Calculated properties

formula  space group  theory  result
MoFeNiRh  #119  r²SCAN  11 component of the elastic stiffness tensor in Voigt notation 300 GPa; 12 component of the elastic stiffness tensor in Voigt notation 210 GPa; 13 component of the elastic stiffness tensor in Voigt notation 180 GPa; 33 component of the elastic stiffness tensor in Voigt notation 396 GPa; 44 component of the elastic stiffness tensor in Voigt notation 132 GPa; 66 component of the elastic stiffness tensor in Voigt notation 183 GPa
BGGS  #1  r²SCAN  45 component of the elastic stiffness tensor in Voigt notation 3.1 GPa; 46 component of the elastic stiffness tensor in Voigt notation 1.2 GPa; 56 component of the elastic stiffness tensor in Voigt notation 3.5 GPa
LaIrAl2  #63  r²SCAN  11 component of the elastic stiffness tensor in Voigt notation 180 GPa; 12 component of the elastic stiffness tensor in Voigt notation 64.3 GPa; 13 component of the elastic stiffness tensor in Voigt notation 85.2 GPa; 22 component of the elastic stiffness tensor in Voigt notation 89.1 GPa; 23 component of the elastic stiffness tensor in Voigt notation 61.5 GPa; 33 component of the elastic stiffness tensor in Voigt notation 132 GPa
Gd5In3O  I4/mcm  r²SCAN  11 component of the elastic stiffness tensor in Voigt notation 103 GPa; 12 component of the elastic stiffness tensor in Voigt notation 30.4 GPa; 13 component of the elastic stiffness tensor in Voigt notation 46.8 GPa; 33 component of the elastic stiffness tensor in Voigt notation 77.6 GPa; 44 component of the elastic stiffness tensor in Voigt notation 42.8 GPa; 66 component of the elastic stiffness tensor in Voigt notation 35.1 GPa
Zr4AsSe5  #12  r²SCAN  46 component of the elastic stiffness tensor in Voigt notation -9.5 GPa
YMg5In6  #71  r²SCAN  11 component of the elastic stiffness tensor in Voigt notation 87.0 GPa; 12 component of the elastic stiffness tensor in Voigt notation 37.1 GPa; 13 component of the elastic stiffness tensor in Voigt notation 26.6 GPa; 22 component of the elastic stiffness tensor in Voigt notation 73.8 GPa; 23 component of the elastic stiffness tensor in Voigt notation 42.8 GPa; 33 component of the elastic stiffness tensor in Voigt notation 79.4 GPa
monoclinic silicon arsenide  -  r2SCAN+rVV10  11 component of the elastic stiffness tensor in Voigt notation 35.7 GPa; 12 component of the elastic stiffness tensor in Voigt notation 22.4 GPa; 13 component of the elastic stiffness tensor in Voigt notation 20.6 GPa; 22 component of the elastic stiffness tensor in Voigt notation 152 GPa; 23 component of the elastic stiffness tensor in Voigt notation 13.3 GPa; 33 component of the elastic stiffness tensor in Voigt notation 95.1 GPa
AgZn2AlS4  #121  r²SCAN  11 component of the elastic stiffness tensor in Voigt notation 99.5 GPa; 12 component of the elastic stiffness tensor in Voigt notation 62.9 GPa; 13 component of the elastic stiffness tensor in Voigt notation 64.3 GPa; 33 component of the elastic stiffness tensor in Voigt notation 97.1 GPa; 44 component of the elastic stiffness tensor in Voigt notation 38.4 GPa; 66 component of the elastic stiffness tensor in Voigt notation 40.4 GPa
C9H10NO12Pr  #2  r2SCAN+rVV10  24 component of the elastic stiffness tensor in Voigt notation 3.8 GPa; 25 component of the elastic stiffness tensor in Voigt notation 0.8 GPa; 26 component of the elastic stiffness tensor in Voigt notation -16.6 GPa; 34 component of the elastic stiffness tensor in Voigt notation -2.4 GPa; 35 component of the elastic stiffness tensor in Voigt notation -29.3 GPa; 36 component of the elastic stiffness tensor in Voigt notation -1.5 GPa
Sr2Pt2Sb  #15  r2SCAN+rVV10  11 component of the elastic stiffness tensor in Voigt notation 121 GPa; 12 component of the elastic stiffness tensor in Voigt notation 54.4 GPa; 13 component of the elastic stiffness tensor in Voigt notation 56.4 GPa; 22 component of the elastic stiffness tensor in Voigt notation 114 GPa; 23 component of the elastic stiffness tensor in Voigt notation 57.1 GPa; 33 component of the elastic stiffness tensor in Voigt notation 119 GPa
CdSnSbAs  I212121  r2SCAN+rVV10  11 component of the elastic stiffness tensor in Voigt notation 67.3 GPa; 12 component of the elastic stiffness tensor in Voigt notation 40.5 GPa; 13 component of the elastic stiffness tensor in Voigt notation 40.5 GPa; 22 component of the elastic stiffness tensor in Voigt notation 70.9 GPa; 23 component of the elastic stiffness tensor in Voigt notation 41.4 GPa; 33 component of the elastic stiffness tensor in Voigt notation 68.3 GPa
Sr2AgAu3  Cm  r²SCAN  11 component of the elastic stiffness tensor in Voigt notation 83.8 GPa; 12 component of the elastic stiffness tensor in Voigt notation 51.5 GPa; 13 component of the elastic stiffness tensor in Voigt notation 37.4 GPa; 22 component of the elastic stiffness tensor in Voigt notation 104 GPa; 23 component of the elastic stiffness tensor in Voigt notation 52.6 GPa; 33 component of the elastic stiffness tensor in Voigt notation 76.3 GPa
Pd4Pt2B  #70  r²SCAN  44 component of the elastic stiffness tensor in Voigt notation 49.0 GPa; 55 component of the elastic stiffness tensor in Voigt notation 24.4 GPa; 66 component of the elastic stiffness tensor in Voigt notation 50.7 GPa
ordered Ba0.5Sr0.5ZrO3  #123  r²SCAN  11 component of the elastic stiffness tensor in Voigt notation 329 GPa; 12 component of the elastic stiffness tensor in Voigt notation 83.6 GPa; 13 component of the elastic stiffness tensor in Voigt notation 81.6 GPa; 33 component of the elastic stiffness tensor in Voigt notation 329 GPa; 44 component of the elastic stiffness tensor in Voigt notation 82.6 GPa; 66 component of the elastic stiffness tensor in Voigt notation 85.8 GPa
ordered W0.375Mo0.625  #65  r²SCAN  44 component of the elastic stiffness tensor in Voigt notation 171 GPa; 55 component of the elastic stiffness tensor in Voigt notation 122 GPa; 66 component of the elastic stiffness tensor in Voigt notation 123 GPa
indium(III) bromide  #12  r2SCAN+rVV10  44 component of the elastic stiffness tensor in Voigt notation 5.7 GPa; 55 component of the elastic stiffness tensor in Voigt notation 5.7 GPa; 66 component of the elastic stiffness tensor in Voigt notation 12.4 GPa; 15 component of the elastic stiffness tensor in Voigt notation 0.8 GPa; 25 component of the elastic stiffness tensor in Voigt notation -1.5 GPa; 35 component of the elastic stiffness tensor in Voigt notation -0.3 GPa
Ta5Ru6Cu  #71  r²SCAN  44 component of the elastic stiffness tensor in Voigt notation 112 GPa; 55 component of the elastic stiffness tensor in Voigt notation 56.2 GPa; 66 component of the elastic stiffness tensor in Voigt notation 113 GPa
La8Cu3O16  P1  r²SCAN  44 component of the elastic stiffness tensor in Voigt notation 54.7 GPa; 55 component of the elastic stiffness tensor in Voigt notation 66.0 GPa; 66 component of the elastic stiffness tensor in Voigt notation 65.2 GPa; 14 component of the elastic stiffness tensor in Voigt notation 0.6 GPa; 15 component of the elastic stiffness tensor in Voigt notation 6.4 GPa; 16 component of the elastic stiffness tensor in Voigt notation 6.1 GPa
henmilite (Ca2Cu[B(OH)4]2(OH)4)  -  r²SCAN  24 component of the elastic stiffness tensor in Voigt notation -10.5 GPa; 25 component of the elastic stiffness tensor in Voigt notation -3.5 GPa; 26 component of the elastic stiffness tensor in Voigt notation 2.1 GPa; 34 component of the elastic stiffness tensor in Voigt notation 2.5 GPa; 35 component of the elastic stiffness tensor in Voigt notation 1.7 GPa; 36 component of the elastic stiffness tensor in Voigt notation 1.4 GPa
BaAg2F4  #88  r²SCAN  16 component of the elastic stiffness tensor in Voigt notation 4.2 GPa
Sr2Pt3Cu  #166  r²SCAN  11 component of the elastic stiffness tensor in Voigt notation 195 GPa; 12 component of the elastic stiffness tensor in Voigt notation 83.3 GPa; 13 component of the elastic stiffness tensor in Voigt notation 70.1 GPa; 33 component of the elastic stiffness tensor in Voigt notation 181 GPa; 44 component of the elastic stiffness tensor in Voigt notation 36.6 GPa; 14 component of the elastic stiffness tensor in Voigt notation 4.4 GPa
MnAuF6  #15  r2SCAN+U  46 component of the elastic stiffness tensor in Voigt notation -6.5 GPa
BaLaAgS3  C2/m  r2SCAN+rVV10  11 component of the elastic stiffness tensor in Voigt notation 84.6 GPa; 12 component of the elastic stiffness tensor in Voigt notation 34.2 GPa; 13 component of the elastic stiffness tensor in Voigt notation 38.0 GPa; 22 component of the elastic stiffness tensor in Voigt notation 106 GPa; 23 component of the elastic stiffness tensor in Voigt notation 46.7 GPa; 33 component of the elastic stiffness tensor in Voigt notation 85.8 GPa
ordered Ta2.5Nb0.5Sb  #115  r²SCAN  11 component of the elastic stiffness tensor in Voigt notation 381 GPa; 12 component of the elastic stiffness tensor in Voigt notation 105 GPa; 13 component of the elastic stiffness tensor in Voigt notation 107 GPa; 33 component of the elastic stiffness tensor in Voigt notation 370 GPa; 44 component of the elastic stiffness tensor in Voigt notation 69.8 GPa; 66 component of the elastic stiffness tensor in Voigt notation 71.3 GPa